| Crystal | Symmetry | System | Functional | Remark | Result |
|---|---|---|---|---|---|
| In$_2$YN$_3$ | #164 | - | PET-MAD-S 1.6 (machine-learned potential) | - | shear modulus (Hill average) 96.16 GPa; Young's modulus (Hill average) 242.1 GPa; elastic constant C11 323.1 GPa; elastic constant C12 104.1 GPa; elastic constant C13 82.73 GPa; elastic constant C33 321.6 GPa |
| ReMoS$_2$Te$_2$ | - | two-dimensional (2D) nanosheet, -2.4% uniaxial strain along the shortest lattice vector | DFT (PBE) | doubtful | work function 3.71 eV |
| Mo$_2$SSe$_2$Te | #156 | under biaxial strain of +0.75% in the (0001) plane | HSE06@PBE | - | calculated band gap 0.79 eV |
| SnPbSe$_3$ | - | two-dimensional (2D) nanosheet, in-plane uniaxial ε = -1.2%, ⊥ shortest lattice translation | rev-vdW-DF2 | - | calculated band gap 0.00 eV |
| W$_3$Nb | #65 | - | DFT (PBEsol) | - | longest distance from Nb to its first shell of neighbours 2.795 Å |
| PbSnSi$_6$ | #111 | - | DFT-LDA | doubtful | elastic constant C44 53.96 GPa; Poisson's ratio (Hill average) 0.263; longitudinal speed of sound in a polycrystal 5.465 km/s; transverse speed of sound in a polycrystal 3.100 km/s; elastic Debye temperature 360.0 K |
| GeBiSbS$_4$ | #160 | - | DFT-LDA | - | lowest optical phonon at the zone centre (negative if imaginary) 52.71 cm⁻¹ |
| PbZnO$_2$ | #99 | - | vdW-DF-cx | doubtful: it relaxed to a cell whose proportions differ from the given one's by over 8% | energy of formation -1.26 eV per atom |
| BAs | - | two-dimensional (2D) nanosheet | GFN1-xTB (tight binding) | - | calculated smallest direct gap 0.474 eV |
| TiSiC$_2$ | #186 | -3% uniaxial strain parallel to [1$\bar{1}$00] | GLLB-SC | - | calculated band gap 1.74 eV |
| Nb$_2$TaCN$_2$ | #187 | under biaxial strain of +4.5% in the (0001) plane | PET-MAD-S 1.6 (machine-learned potential) | - | volume 12.0 Å³ per atom |
| HfY$_2$GeO$_7$ | #8 | at p = 2.5 GPa | r2SCAN meta-GGA | - | mean electron mass 0.61 electron masses |